Calculations on a Pb dopant on a Ga site (Pb(Ga)) (4-fold site) in Ga2In4N5As in No. 1 (1 in 4) with r2SCAN+SOC (remark: doubtful: it includes the strain energy of another functional's geometry) yield a substitution energy E_sub of 1.75 eV.
With PBEsol, we obtain for the (001) surface of Au8In2Ge in Immm (5.9 Å film) a vacuum work function of 4.69 eV.
With LDA, we obtain for TaW3Mo2N6 in P3m1 (remark: doubtful: it includes the strain energy of another functional's geometry) a formation energy from the elements of -0.54 eV/atom.
With TASK, we obtain for KCsTeCl4I2 in No. 119 an onset of the high-absorption region (α ≥ 10/μm) of 2.731 eV, an optical reflectance for 589 nm light of 14.92 %, a n at 589 nm of 2.259, an extinction coefficient at 589 nm of 0.000, a n at 193 nm of 1.814 and an extinction coefficient at 193 nm of 1.189.
Calculations on Sr3Pd3GaSn2 in Amm2 with HSE06 yield a calculated Eg of 0.00 eV.
Calculations on ZnPdLaGe2 (100) in No. 119 (8.4 Å film) with HSE06 yield a calculated Eg of 0.00 eV.
With r²SCAN, we obtain for an Ir dopant on a Ru site (Ir(Ru)) (6-fold site) in Ru7Sc4Ge6 in No. 229 (1 in 14) a substitution energy E_sub of -0.72 eV.
With BEEF-vdW, we obtain for NiCo2Fe (110) in No. 99 (7.0 Å film) (remark: doubtful: it includes the strain energy of another functional's geometry) a γ_surf of 2.40 J m⁻².
With r²SCAN, we obtain for neutral antisite Zr on the Ir sublattice (Zr(Ir)) in IrMoNbZr in No. 216 (32-atom cell, from the pure elements) a formation energy of 2.54 eV.
With HSE06+D3, we obtain for Mo2S2SeTe in Cm a unit cell dimension a of 27.26 Å, a b of 3.252 Å, a unit-cell parameter c of 5.598 Å, a density of 6.318 g/cm3, a mean nearest-neighbour (NN) spacing of 2.452 Å and a β (conventional cell) of 101.4 deg.
Calculations on a Hg dopant on an In site (Hg(In)) (16-fold site) in Al7In6 in No. 166 (1 in 24) with r2SCAN+SOC (remark: doubtful) yield an electronic DOS in a window of about ±0.4 eV centered on the Fermi energy of 0.381 states/eV per atom.
With PET-OMAD-S+D3(BJ) (machine-learned potential), we obtain for ordered In0.625Ga0.375Te0.25Se0.75 in No. 8 a Hill-averaged shear modulus GH of 17.59 GPa, a Young's modulus (Voigt–Reuss–Hill average) of 44.93 GPa and a Poisson's ratio νH in the Hill approximation of 0.277.
Calculations on Sn3ZrSe8 in No. 2 with r2SCAN+rVV10 yield a unit cell dimension a of 3.811 Å, a b of 6.649 Å and a unit-cell parameter c of 12.96 Å.
Calculations on ordered RhZn2Ge0.5Si0.5 (11-20) in No. 187 (8.1 Å film) with optB88-vdW (remark: doubtful: it includes the strain energy of another functional's geometry) yield a γ_surf of 1.13 J m⁻².
Calculations on the neutral B self-interstitial (B(i)) in barium hexaboride (BaB6) in No. 221 (28-atom cell, B-rich) with r²SCAN (remark: doubtful: it includes the strain energy of another functional's geometry) yield a formation energy of 4.25 eV.
With MACE-MPA-0 (machine-learned potential), we obtain for Pt6RhCo2Sc3 in No. 12 a volume per atom of 15.4 Å3/atom.